With PBEsol on r2SCAN geometries, we obtain for Li impurity in orthorhombic titanium silicide (TiSi) (No. 62) (chemical potentials bounded by the elemental phases or spontaneous vacancy formation, competing compounds not considered) (remark: the same calculation in r2SCAN missed its lab check) a Ti-rich equilibrium activation enthalpy of diffusion via V_Si, with its most stable site as the zero of energy of 3.72 eV and an equilibrium Ea for Si-vacancy-assisted diffusion from the ground-state site, Si-rich of 7.31 eV.
With PBEsol on r2SCAN geometries, we obtain for dissolved Ca in ZrSi2 (Cmcm) (rich limits set by the pure elements or spontaneous vacancies, ignoring other compounds) (remark: the same calculation in r2SCAN missed its lab check) a Zr-rich equilibrium activation enthalpy of diffusion via V_Si, with its most stable site as the zero of energy of 0.75 eV and an equilibrium Ea for Si-vacancy-assisted diffusion from the ground-state site, Si-rich of 4.65 eV.
Calculations on Cd impurity in cubic cobalt silicide (CoSi₂) (No. 225) (chemical potentials bounded by the elemental phases or spontaneous vacancy formation, competing compounds not considered) with RPBE on r2SCAN geometries (remark: the same calculation in r2SCAN missed its lab check; this route is in doubt) yield a Co-rich equilibrium activation enthalpy of diffusion via V_Si, with its most stable site as the zero of energy of 2.15 eV and an equilibrium Ea for Si-vacancy-assisted diffusion from the ground-state site, Si-rich of 2.77 eV.
With RPBE on r2SCAN geometries, we obtain for Ir impurity in cubic nickel silicide (NiSi₂) (No. 225) (chemical potentials bounded by the elemental phases or spontaneous vacancy formation, competing compounds not considered) (remark: the same calculation in r2SCAN missed its lab check; may not be converged with the cell's size; this route is in doubt) a Ni-rich equilibrium activation enthalpy of diffusion via V_Si, with its most stable site as the zero of energy of 1.40 eV and an equilibrium Ea for Si-vacancy-assisted diffusion from the ground-state site, Si-rich of 3.07 eV.
With RPBE on r2SCAN geometries, we obtain for Al impurity in orthorhombic iridium silicide (IrSi) (No. 62) (chemical potentials bounded by the elemental phases or spontaneous vacancy formation, competing compounds not considered) (remark: the same calculation in r2SCAN missed its lab check) an Ir-rich equilibrium activation enthalpy of diffusion via V_Si, with its most stable site as the zero of energy of 2.86 eV and an equilibrium Ea for Si-vacancy-assisted diffusion from the ground-state site, Si-rich of 5.38 eV.
With PBEsol on r2SCAN geometries, we obtain for Ga impurity in hexagonal niobium silicide (NbSi₂) (No. 180) (chemical potentials bounded by the elemental phases or spontaneous vacancy formation, competing compounds not considered) (remark: the same calculation in r2SCAN missed its lab check) a Nb-rich equilibrium activation enthalpy of diffusion via V_Si, with its most stable site as the zero of energy of 2.51 eV and an equilibrium Ea for Si-vacancy-assisted diffusion from the ground-state site, Si-rich of 3.49 eV.